Simulation summary

Ga₂Se₂Te (space group I4₁md), under biaxial strain of -1.5% in the (110) plane by DFT-PBEsol -> energy difference ΔE with respect to the unstrained lattice 1.842 meV/atom, average in-plane stress (tensile positive) -0.610 GPa
AlAsGa₄P₄ (space group Imm2), under biaxial strain of -0.8% in the (010) plane by BEEF-vdW -> energy difference ΔE with respect to the unstrained lattice 1.497 meV/atom, average in-plane stress (tensile positive) -1.346 GPa
GeSi₂ (space group I4̄m2), +1.2% [001] uniaxial strain by DFT-PBEsol -> energy difference ΔE with respect to the unstrained lattice 1.052 meV/atom, applied uniaxial stress (σ > 0 for tension) 1.367 GPa
vanadium cobalt silicide (VCoSi) (space group F4̄3m), under biaxial strain of +0.8% in the (001) plane by DFT-PBEsol -> energy difference ΔE with respect to the unstrained lattice 1.854 meV/atom, average in-plane stress (tensile positive) 2.941 GPa
Li₂STe₃Tl₂ (space group C2), +1% biaxial (001) strain at constant perpendicular cell length by DFT-r2SCAN -> energy difference ΔE with respect to the unstrained lattice 1.193 meV/atom, average in-plane stress (tensile positive) 0.597 GPa
B2Al4P5As (space group P3m1), +1.5% biaxial strain in the (0001) plane by CHGNet 0.3.0 (machine-learned potential) -> energy difference ΔE with respect to the unstrained lattice 1.731 meV/atom, average in-plane stress (tensile positive) 1.228 GPa
cadmium zinc selenide (CdZn₄Se₅) (space group R3m), -2.25% biaxial (0001) strain at constant perpendicular cell length by DFT-PBEsol -> energy difference ΔE with respect to the unstrained lattice 11.12 meV/atom, average in-plane stress (tensile positive) -3.546 GPa
magnesium carbodiimide (MgCN₂) (space group P6₃/mmc), shear strain of +2.25% between the [11̄00] and [0001] directions by DFT (LDA) -> energy difference ΔE with respect to the unstrained lattice 0.059 meV/atom, shearing stress (τ) 0.084 GPa
AlBN₂ (space group P4̄m2), shear strain of +0.75% between the [100] and [001] directions by PET-MAD-S 1.6 (machine-learned potential) -> energy difference ΔE with respect to the unstrained lattice 0.315 meV/atom, shearing stress (τ) 1.710 GPa
BiCuOTe (space group P4/nmm), -1.5% [100] uniaxial strain by HSEsol+SOC -> energy difference ΔE with respect to the unstrained lattice 1.498 meV/atom, applied uniaxial stress (σ > 0 for tension) -1.674 GPa
KCaBr3 (space group Cmcm), -2.25% biaxial strain in the (001) plane by DFT-r2SCAN -> energy difference ΔE with respect to the unstrained lattice 4.214 meV/atom, average in-plane stress (tensile positive) -0.965 GPa
Be2SSe (space group P-4m2), +2% biaxial strain in the (100) plane, other dimensions held by PET-OMAD-S+D3(BJ) (machine-learned potential) -> energy difference ΔE with respect to the unstrained lattice 7.933 meV/atom, average in-plane stress (tensile positive) 4.066 GPa